{"compound": "α-cristobalite SiO2(101) with a single-silanol density of 4.9 nm⁻²", "system": "band of the C-H stretch of CH bonded to two C and Hf (5 modes per cell) at the reacting site after the step O-H* + HfCp(NMe2)3 → O-Hf(C5H5)(NMe2)2* + HNMe2, 1.6 nm² cell", "method": "GGA-PBEsol", "remark": "such values missed their lab check in r2SCAN+rVV10; the product may have lower forms", "intensity-weighted mean harmonic frequency [cm⁻¹]": 3146}
{"compound": "AlN", "system": "vacancy–H defect pair (V_Al–H_i), charge 0, Cs symmetry, local vibrational mode: the 2nd highest of 3, a bend or wag of H across its bond to N", "method": "RPBE at r²SCAN's lattice", "remark": "the ground state's spin is unsure", "harmonic frequency [cm⁻¹]": 928}